First-principles data

## In₂Ga₂SSe₃, two-dimensional (2D) nanosheet, strained +1.2% along both in-plane axes
DFT (r2SCAN) results
remark: doubtful
CBM depth below vacuum: 4.5 eV

## GeSb₂S₄, two-dimensional (2D) nanosheet
vdW-DF-cx results
remark: doubtful
CBM depth below vacuum: 5.9 eV

## WS₂, two-dimensional (2D) nanosheet
rev-vdW-DF2 results
CBM depth below vacuum: 4.0 eV

## GeSe, two-dimensional (2D) nanosheet
DFT (r2SCAN) results
CBM depth below vacuum: 3.2 eV

## Hf4SnPtS12, sheet
HSEsol results
CBM depth below vacuum: 4.8 eV

## CrPS₄, two-dimensional (2D) nanosheet, strained +1% along both in-plane axes
DFT (PBE) results
CBM depth below vacuum: 5.1 eV

## WTe2, sheet
HSE06@PBE results
CBM depth below vacuum: 3.4 eV

## BiSbGa2Te6, sheet, +3% biaxial strain in its plane
HSE06@PBE results
remark: doubtful
CBM depth below vacuum: 4.5 eV

## MoS₂, two-dimensional (2D) nanosheet
DFT (PBEsol) results
CBM depth below vacuum: 4.1 eV

## InTe, two-dimensional (2D) nanosheet
hybrid DFT (HSE06) results
CBM depth below vacuum: 3.8 eV

## InAlO3, sheet
DFT (PBE) results
remark: doubtful
CBM depth below vacuum: 7.1 eV

## SiSe₂, two-dimensional (2D) nanosheet
DFT (PBE) results
CBM depth below vacuum: 5.2 eV

## InS, two-dimensional (2D) nanosheet
DFT (PBE) results
CBM depth below vacuum: 3.7 eV

## Bi₂Sb₂SeTe₅, two-dimensional (2D) nanosheet
DFT (LDA) results
remark: doubtful
CBM depth below vacuum: 4.5 eV

## HfZrS4, sheet
DFT (LDA) results
CBM depth below vacuum: 5.5 eV

## In4Te2SeS, sheet
hybrid DFT (HSE06) results
remark: doubtful: differences from other cells or methods may come from unequal k-meshes, smearings or other settings
CBM depth below vacuum: 3.7 eV